Calculated properties

Q: What does HSE06 give for BaNa2HfSe3S in #8?
A: The calculated band gap is 3.01 eV.

Q: What does HSE06 give for MoCo3 in #194 (on the lattice of MoRh3)?
A: The calculated band gap is 0.00 eV.

Task: estimate the PBEsol+DMFT result for MnRu2Bi in #225.
Answer: calculated band gap 0.00 eV

Task: estimate the AM05 result for Sr2MnO3 in #71 (+1% uniaxial strain along [010]).
Answer: calculated band gap 0.00 eV

Task: estimate the r2SCAN result for Ba2CaLaSb2 in #115 (on the lattice of Ba2CaScSb2).
Answer: calculated band gap 0.00 eV

Q: What does LDA give for Cu2CrS4 in P-42m (+1% biaxial strain in the (001) plane)?
A: The calculated band gap is 0.22 eV.

Q: What does PBEsol give for BaTi2P2 in #139?
A: The calculated band gap is 0.00 eV.

Task: estimate the HSE06 result for LaCu2Ni3 in P6/mmm.
Answer: calculated band gap 0.00 eV
Experimentally, LaCu2Ni3 (P6/mmm) has a band gap of 0 eV (Haucke compound, a metal, no gap).

Task: estimate the LDA (VWN) result for PtAg3 in #221 (+2% biaxial strain in the (111) plane, other dimensions held).
Answer: calculated band gap 0.00 eV

Q: What does HSE06 give for LaYTl2S4 in P2/m?
A: The calculated band gap is 2.25 eV.

Task: estimate the HSE03 result for MgCd2Zn4O7 in R3m.
Answer: calculated band gap 1.47 eV

Q: What does WC give for ordered WVGe1.5Si2.5 in #99?
A: The calculated band gap is 0.00 eV.

Task: estimate the HSE06 result for AlYGaSn in #47.
Answer: calculated band gap 0.00 eV

Task: estimate the HSE06 result for ZrMoSe2Te2 in #187.
Answer: calculated band gap 0.00 eV

Q: What does HSE06 give for ordered Sc0.25Ga0.25Al0.5N in #65 (+1.5% uniaxial strain along [100], other dimensions held)?
A: The calculated band gap is 3.40 eV.

Task: estimate the LDA result for AlB3P4 in #8 (+1.6% biaxial strain in the (010) plane).
Answer: calculated band gap 0.28 eV

Task: estimate the HISS result for Ba2Au4ZnGaIn2 in C222.
Answer: calculated band gap 0.00 eV

Task: estimate the TASK result for Pb5SnS5Se in #156 (+2.4% biaxial strain in the (0001) plane).
Answer: calculated band gap 0.95 eV

Q: What does HSE06 give for Ti3Cd in #194?
A: The calculated band gap is 0.00 eV.

Task: estimate the HSEsol result for KGaSiSeS3 in #1.
Answer: calculated band gap 4.23 eV

Task: estimate the HSE12s result for Ti7AlN2 in #225.
Answer: calculated band gap 0.00 eV

Task: estimate the RS-DDH result for Ga3PAs2 in P3m1 (+1.5% uniaxial strain along [0001], other dimensions held).
Answer: calculated band gap 1.20 eV

Q: What does HSE06 give for InAl3As2Sb2 in R3m (+3% biaxial strain in the (0001) plane, other dimensions held)?
A: The calculated band gap is 0.88 eV.

Task: estimate the HISS result for Mo6IrCu in #200.
Answer: calculated band gap 0.00 eV